Computed values

m-zirconia, Ca$_\text{Zr}$-Ti$_\text{Zr}$ complex, charge -2, atom: Ca with 7 O at 2.22 to 2.43 Å, part of the defect by PBEsol ΔSCF on r2SCAN geometries (remark: such values missed their lab check, which had only other elements) -> Ca 2p XPS chemical shift vs. Ca on the Zr site (q = -2) 0.25 eV
wurtzite gallium nitride, As$_\text{N}$-Ca$_\text{Ga}$ complex, charge +3, atom: Ca with 6 N at 2.21 to 2.49 Å, 4 Ga at 2.47 to 2.82 Å and 1 As at 2.62 Å, part of the defect by PBEsol ΔSCF on r2SCAN geometries (remark: such values missed their lab check, which had only other elements) -> Ca 2p XPS chemical shift vs. Ca on the Ga site (q = -1) 1.67 eV
α-Al2O3 [R-3c], Ca on Al's site next to interstitial H, charge 0, atom: Ca with 6 O at 2.07 to 2.37 Å, part of the defect by PBEsol ΔSCF on r2SCAN geometries (remark: such values missed their lab check, which had only other elements) -> Ca 2p XPS chemical shift vs. Ca on the Al site (q = -1) 0.67 eV
cubic Y2O3 [Ia-3], Ca on Y's site next to interstitial H, charge 0, on the Y site with 6 O at 2.28 Å, atom: Ca with 6 O at 2.28 to 2.45 Å, part of the defect by PBEsol ΔSCF on r2SCAN geometries (remark: such values missed their lab check, which had only other elements) -> Ca 2p XPS chemical shift vs. Ca on the Y site (q = -1) 0.34 eV
wurtzite aluminum nitride, Ca$_\text{Al}$-O$_\text{N}$ complex, charge 0, atom: Ca with 4 N at 2.18 to 2.92 Å and 1 O at 2.21 Å, part of the defect by PBEsol ΔSCF on r2SCAN geometries (remark: such values missed their lab check, which had only other elements) -> Ca 2p XPS chemical shift vs. Ca on the Al site (q = -1) 1.05 eV
monoclinic gallium oxide, Ca$_\text{Ga}$-Li$_\text{i}$ complex, charge 0, on the Ga site with 6 O at 1.94 to 2.07 Å, atom: Ca with 6 O at 2.16 to 2.33 Å, part of the defect by r2SCAN ΔSCF (remark: such values missed their lab check, which had only other elements) -> Ca 2p XPS chemical shift vs. Ca on the Ga site (q = -1) 0.47 eV, initial-state term of ΔE$_B$(Ca 2p) (reference: Ca on the Ga site, defect charge -1) 0.44 eV, final-state contribution to the Ca 2p core-level shift relative to Ca on the Ga site in charge state -1 0.03 eV